Simulation summary

Compound	Space group	Method	Result
LaY3	Cmcm	DFT-r2SCAN	C11 68.7 GPa; C12 26.6 GPa; C13 12.0 GPa; C22 63.1 GPa; C23 16.3 GPa; C33 70.8 GPa
AlHfRh2	I4/mmm	DFT-r2SCAN	C11 284 GPa; C12 163 GPa; C13 170 GPa; C33 276 GPa; C44 100 GPa; C66 138 GPa
Ni8ZnZr3	R3m	DFT-r2SCAN	C11 299 GPa; C12 132 GPa; C13 116 GPa; C33 306 GPa; C44 66.3 GPa; C14 -8.6 GPa
SrPt6B2	P6/mmm	DFT-r2SCAN	C11 258 GPa; C12 132 GPa; C13 97.8 GPa; C33 390 GPa; C44 21.7 GPa